Simulation summary

With rev-vdW-DF2, we obtain for the reaction HCOOH* → CHOH* + O* on Ir(111) precovered with 1.9 (MeCp) per nm² (1.61 nm² cell) an oxygen-carbon distance in the activated complex (bond being broken) of 2.06 Å, a magnitude of the TS imaginary frequency with the slab atoms held fixed of 332 cm-1, a Q$_{ads}$^TS (Bader, net) of -0.65 e and a ZPE correction to the forward barrier of -0.03 eV.